Calculated properties

crystal	symmetry	method	result
monoclinic Pr<sub>2</sub>(C<sub>2</sub>O<sub>4</sub>)<sub>3</sub>·6H<sub>2</sub>O	P2<sub>1</sub>/c	r²SCAN+rVV10	O 2p orbital occupancy per atom 4.8; mean energy of the filled oxygen 2p states measured from the valence band edge -3.22 eV
cubic Bi<sub>2</sub>Pd<sub>3</sub>S<sub>2</sub>	I2<sub>1</sub>3	DFT (r2SCAN)	Pd 4d orbital occupancy per atom 9.1; normalized first moment of the occupied Pd 4d projected density of states about E<sub>F</sub> -3.52 eV; Bi 6s orbital occupancy per atom 1.9; normalized first moment of the occupied Bi 6s projected density of states about E<sub>F</sub> -11.22 eV; Bi 6p orbital occupancy per atom 2.8; normalized first moment of the occupied Bi 6p projected density of states about E<sub>F</sub> -3.42 eV
monoclinic Ce<sub>3</sub>SrS<sub>6</sub>	P2<sub>1</sub>/m	r²SCAN+rVV10	Ce 5d orbital occupancy per atom 1.9; Ce 4f orbital occupancy per atom 1.1; normalized first moment of the occupied Ce 4f projected density of states about E<sub>F</sub> -0.73 eV; S 3p orbital occupancy per atom 4.7; normalized first moment of the occupied S 3p projected density of states about E<sub>F</sub> -2.69 eV
orthorhombic Ga<sub>7</sub>Zn<sub>2</sub>Y<sub>3</sub>	Cmmm	DFT (r2SCAN)	Ga 4p orbital occupancy per atom 2.3; normalized first moment of the occupied Ga 4p projected density of states about E<sub>F</sub> -3.13 eV
orthorhombic HfCaS<sub>3</sub>	Pnma	DFT (r2SCAN)	Hf 5d orbital occupancy per atom 2.6; S 3p orbital occupancy per atom 4.9; mean energy of the filled sulfur 3p states measured from the valence band edge -2.13 eV
tetragonal AlInYLa	P4mm	DFT (r2SCAN)	La 5d orbital occupancy per atom 2.3; normalized first moment of the occupied La 5d projected density of states about E<sub>F</sub> -1.84 eV; La 4f orbital occupancy per atom 0.1; normalized first moment of the occupied La 4f projected density of states about E<sub>F</sub> -1.05 eV; Y 4d orbital occupancy per atom 2.1; normalized first moment of the occupied Y 4d projected density of states about E<sub>F</sub> -2.07 eV
Y3Sc4	Immm	DFT (r2SCAN)	Y 4d orbital occupancy per atom 2.3; normalized first moment of the occupied Y 4d projected density of states about E<sub>F</sub> -1.01 eV; Sc 3d orbital occupancy per atom 1.7; normalized first moment of the occupied Sc 3d projected density of states about E<sub>F</sub> -0.83 eV
rhombohedral GaIn<sub>2</sub>Ag<sub>4</sub>Ca	R-3m	DFT (r2SCAN)	Ga 4s orbital occupancy per atom 1.5; normalized first moment of the occupied Ga 4s projected density of states about E<sub>F</sub> -6.08 eV; Ga 4p orbital occupancy per atom 2.3; normalized first moment of the occupied Ga 4p projected density of states about E<sub>F</sub> -3.67 eV
monoclinic Ir<sub>8</sub>La<sub>4</sub>P<sub>7</sub>	P2<sub>1</sub>/m	DFT (r2SCAN)	P 3p orbital occupancy per atom 3.5; normalized first moment of the occupied P 3p projected density of states about E<sub>F</sub> -5.07 eV
orthorhombic Ga<sub>2</sub>Mg<sub>2</sub>Ca<sub>5</sub>	Cmce	DFT (r2SCAN)	Ga 4s orbital occupancy per atom 1.5; normalized first moment of the occupied Ga 4s projected density of states about E<sub>F</sub> -5.88 eV; Ga 4p orbital occupancy per atom 3.2; normalized first moment of the occupied Ga 4p projected density of states about E<sub>F</sub> -1.37 eV
tetragonal SnPd<sub>6</sub>Te<sub>2</sub>	I4mm	DFT (r2SCAN)	Te 5s orbital occupancy per atom 1.8; normalized first moment of the occupied Te 5s projected density of states about E<sub>F</sub> -12.17 eV; Te 5p orbital occupancy per atom 4.1; normalized first moment of the occupied Te 5p projected density of states about E<sub>F</sub> -4.05 eV
tetragonal Tl<sub>2</sub>AcO	P4/nmm	r²SCAN+rVV10	Tl 6p orbital occupancy per atom 1.6; normalized first moment of the occupied Tl 6p projected density of states about E<sub>F</sub> -2.50 eV; O 2p orbital occupancy per atom 4.6; normalized first moment of the occupied O 2p projected density of states about E<sub>F</sub> -4.54 eV
tetragonal Sn<sub>2</sub>GaMg<sub>4</sub>	I4/mmm	DFT (r2SCAN)	Ga 4s orbital occupancy per atom 1.7; normalized first moment of the occupied Ga 4s projected density of states about E<sub>F</sub> -5.73 eV; Ga 4p orbital occupancy per atom 2.9; normalized first moment of the occupied Ga 4p projected density of states about E<sub>F</sub> -2.83 eV; Sn 5s orbital occupancy per atom 1.7; normalized first moment of the occupied Sn 5s projected density of states about E<sub>F</sub> -7.33 eV
trigonal YKF<sub>4</sub>	P3<sub>1</sub>	DFT (r2SCAN)	K 3p orbital occupancy per atom 6.0; mean energy of the filled potassium 3p states measured from the valence band edge -8.94 eV; Y 4d orbital occupancy per atom 1.0; mean energy of the filled yttrium 4d states measured from the valence band edge -1.85 eV; F 2p orbital occupancy per atom 5.6; mean energy of the filled fluorine 2p states measured from the valence band edge -1.04 eV
tetragonal Ga<sub>4</sub>NbTi<sub>5</sub>	P4/mmm	DFT (r2SCAN)	Ga 4p orbital occupancy per atom 2.4; normalized first moment of the occupied Ga 4p projected density of states about E<sub>F</sub> -3.00 eV
cubic RhTaGe	F-43m	DFT (r2SCAN)	Ge 4p orbital occupancy per atom 3.1; mean energy of the filled germanium 4p states measured from the valence band edge -2.74 eV
tetragonal AmCu<sub>2</sub>La<sub>3</sub>O<sub>8</sub>	P4mm	r²SCAN+U	La 5d orbital occupancy per atom 1.2; normalized first moment of the occupied La 5d projected density of states about E<sub>F</sub> -3.44 eV; La 4f orbital occupancy per atom 0.2; normalized first moment of the occupied La 4f projected density of states about E<sub>F</sub> -2.44 eV; Cu 3d orbital occupancy per atom 9.4; normalized first moment of the occupied Cu 3d projected density of states about E<sub>F</sub> -4.33 eV
monoclinic ZnBi<sub>2</sub>F<sub>8</sub>	C2/m	DFT (r2SCAN)	Bi 6s orbital occupancy per atom 1.9; mean energy of the filled bismuth 6s states measured from the valence band edge -7.15 eV; Bi 6p orbital occupancy per atom 0.9; mean energy of the filled bismuth 6p states measured from the valence band edge -4.05 eV; Zn 3d orbital occupancy per atom 9.9; mean energy of the filled zinc 3d states measured from the valence band edge -3.10 eV
TlAgHgCl5	C2/c	r²SCAN+rVV10	Tl 6s orbital occupancy per atom 2.0; normalized first moment of the occupied Tl 6s projected density of states about E<sub>F</sub> -3.05 eV; Tl 6p orbital occupancy per atom 0.7; Ag 4d orbital occupancy per atom 9.5; normalized first moment of the occupied Ag 4d projected density of states about E<sub>F</sub> -3.33 eV; Hg 5d orbital occupancy per atom 10
YNiGaAl3	Cmcm	DFT (r2SCAN)	Y 4d orbital occupancy per atom 2.3; normalized first moment of the occupied Y 4d projected density of states about E<sub>F</sub> -2.58 eV; Ni 3d orbital occupancy per atom 8.9; normalized first moment of the occupied Ni 3d projected density of states about E<sub>F</sub> -2.69 eV; Ga 4s orbital occupancy per atom 1.1; normalized first moment of the occupied Ga 4s projected density of states about E<sub>F</sub> -6.25 eV
LaPt2Al	P63/mmc	DFT (r2SCAN)	Al 3p orbital occupancy per atom 2.1; normalized first moment of the occupied Al 3p projected density of states about E<sub>F</sub> -3.65 eV
Hf4ZnGe	P4/mcc	DFT (r2SCAN)	Hf 5d orbital occupancy per atom 3.1; normalized first moment of the occupied Hf 5d projected density of states about E<sub>F</sub> -1.44 eV; Zn 3d orbital occupancy per atom 9.9; normalized first moment of the occupied Zn 3d projected density of states about E<sub>F</sub> -7.19 eV; Ge 4s orbital occupancy per atom 1.3; normalized first moment of the occupied Ge 4s projected density of states about E<sub>F</sub> -9.09 eV
triclinic Ni<sub>2</sub>Mn<sub>3</sub>TiP<sub>6</sub>O<sub>24</sub>	P1	r²SCAN+U	P 3p orbital occupancy per atom 1.0; mean energy of the filled phosphorus 3p states measured from the valence band edge -6.01 eV; O 2p orbital occupancy per atom 5.0; mean energy of the filled oxygen 2p states measured from the valence band edge -3.82 eV
triclinic RuAgH<sub>2</sub>Cl<sub>8</sub>	P-1	r²SCAN+rVV10	Ag 4d orbital occupancy per atom 9.8; mean energy of the filled silver 4d states measured from the valence band edge -2.21 eV; Ru 4d orbital occupancy per atom 6.1; mean energy of the filled ruthenium 4d states measured from the valence band edge -3.99 eV; H 1s orbital occupancy per atom 0.4; mean energy of the filled hydrogen 1s states measured from the valence band edge -6.28 eV